Simulation summary

At the rev-vdW-DF2 level, fluorine loss from adsorbed SiClF2 (SiClF2* → SiClF* + F*) on the Ni/Si-terminated NiSi(010) slab with bulk axes b < a < c (remark: this method missed its lab check) shows an intrinsic activation energy of the surface step, from the adsorbed reactant of 0.39 eV. At the harmonic transition-state theory on rev-vdW-DF2 level, SiBrI2_ad → SiBrI_ad + I_ad on TiSi2(021) (C49 phase, Si termination, axes b > c > a) (remark: this method missed its lab check on barriers; the surface itself rearranges; an adsorbate has partly split; further bonds break past the saddle) shows a log10(k_f/s⁻¹) at 200 °C of 10.7, a log10(k_f/s⁻¹) at 300 °C of 11.0 and a log10(k_f/s⁻¹) at 400 °C of 11.2. According to B2GP-PLYP-D3(BJ)//ωB97X-D3(BJ), the gas-phase DEA reaction AlH2(OSiH3) + e⁻ → AlH(OSiH3) + H⁻ (remark: not checked against measurements) has a thermodynamic threshold energy at 0 K of 2.99 eV. According to r2SCAN ΔSCF on r2SCAN+rVV10 geometries, a C atom (in C2H7AlN; bonded to 3 H and C) of the adsorbed product of the step N-AlEt2* + NH3 → N-AlEt(NH2)* + C2H6 (earlier: AlEt3 monomer binds at N-H and loses Et as C2H6) on (0001) face of beta-Si3N4 bearing 6.0 NH2 and 6.0 NH species per square nanometre (surface concentration Γ = 0.67 nm⁻²) (remark: not checked against measurements; the product may have lower forms) has a C 1s binding energy shift relative to C bonded to 3 H and C in gas-phase AlEt3 of -1.35 eV, an initial-state part of the C 1s shift (relative to C bonded to 3 H and C in gaseous AlEt3) of -0.36 eV and a final-state (screening) part of the C 1s shift (relative to C bonded to 3 H and C in gaseous AlEt3) of -0.99 eV. At the r2SCAN+rVV10 level, one H atom on pristine 2D SiO2 (freestanding hexagonal bilayer) (remark: barely checked against measurements) shows a binding energy at the most stable site (relative to the free atom, positive if bound) of 0.20 eV and an energy relative to ½ H2 (at its deepest site) of 2.13 eV. According to HSE06 hybrid DFT, Au replacing Al (Au(Al)) in aluminum nitride (ground-state structure at each charge state q) (remark: not checked against measurements) has a defect relaxation volume in charge state -1 at E_F = E_VBM of 10.2 Å³, a ΔV_rel (q = -1, E_F = E_C) of 3.2 Å³, a gradient of formation energy against tensile biaxial strain, (001) plane, charge -1, p-type limit (E_F at VBM) of -333 meV/% and a formation energy strain slope, uniaxial tension ∥ [100], q = -1, E_F − E_VBM = 0 of -118 meV/%. At the HSE06 on r2SCAN geometries level, Sb-doped SiGe (F-43m, 7.3×10²⁰ cm⁻³, 3.12% of Ge sites substituted) (chemically ordered alloy, periodic neutral impurities, r2SCAN lattice of the undoped host, spin-orbit coupling neglected) (remark: not checked against measurements) shows an undoped-host L-valley offset E_L − E_c of 0.427 eV and a dopant-induced change in the L-valley offset from the conduction band edge of 0.025 eV. At the PBE0-D3(BJ)/SMD//B3LYP-D4 level, the aqueous cleavage of the Si-Si bond of Si(SiH3)(PH2)(OH)-SiH3 (a cluster model of silicon with phosphorus) by HF2⁻ (plus 3 explicit H2O, etchant conc. 1 M, proceeding associatively) (remark: this method missed its lab check) shows a G_rel of the reactant complex (RC) at 25 °C, with the infinitely separated reactants set to zero of 18.4 kJ mol⁻¹, a ΔG‡(TS1) relative to separated reactants (Si–F formation + 2 H transfers, 25 °C) of 55.2 kJ mol⁻¹, a G_rel of the intermediate (adduct, 25 °C, separated reactants as reference) of 41.4 kJ mol⁻¹, a Gibbs free energy of TS2 (Si–Si cleavage with 3 H transfers) relative to the separated reactants at 25 °C of 80.5 kJ mol⁻¹ and a product-complex free energy at 25 °C, referenced to the free reactants of -64.9 kJ mol⁻¹. According to DFT (PBEsol), Cl at O's lattice site in an m-HfO2(001) stack between TaC(001) electrodes (2.3 Å from the outermost atomic plane of the electrode at interface 1, coordinated by 2 Hf and 1 Ta, 7.5×10¹³ cm⁻²) (remark: one site in one model; not checked against measurements) has an E_f(E_F,electrode) relative to molecular Cl2 and molecular O2 of 3.21 eV. At the r2SCAN-D4/SMD//B3LYP-D4 level, HF-assisted hydrolysis of the Si-Br bond of SiH2(SiH3)-Br (cluster model of halogen-etched Si) in water (plus 3 explicit H2O, etchant conc. 1 M, proceeding associatively) (remark: this method missed its lab check; no saddle was found, so a constrained structure stands in for it) shows a ΔG_TS1 relative to the sum of the isolated reactants (Si–O bond making, T = 25 °C) of 31.7 kJ mol⁻¹. According to RPBE, Rh_6 cluster on TiN(111) with O at 100% of the next-layer N sites (most stable configuration found, no reaction with the surface) (remark: the same calculation in r2SCAN+rVV10 missed its lab check; rests on an intact structure that is metastable against reacting with the surface; the program warned about an electronic state; a cluster changed between flat and heaped in this method; its magnetic state differs between methods; an idealized termination) has an energy released per atom when isolated adatoms aggregate into the cluster (positive if exothermic) of 1.46 eV, an E_detach (one atom to an isolated adatom) of 2.84 eV, an E_form per atom (vs. bulk metal) of 1.93 eV, a binding energy per atom relative to free atoms (positive = bound) of 3.06 eV, an E_4 + E_2 − E_N (adsorbed clusters, N the total number of atoms) of 3.83 eV and an E_3 + E_3 − E_N (adsorbed clusters, N the total number of atoms) of 4.70 eV. At the PBE0-D3(BJ) on r2SCAN+rVV10 geometries level, the reaction Si-O + H2O → Si-OH + H-O of one molecule with one Si-O bond in a-ZrSiO4 (for cleavage of one typical 1.58 Å bond between the Si under attack (bound to 4 O) and the departing O (bound to 1 Si and 1 Zr, bond angle 140°)) (remark: not checked against measurements; a learned potential made the glass; other bonds change too; the search is unsure in glasses with a metal) shows a reactant complex energy with respect to the isolated molecule and the empty glass of -1.03 eV.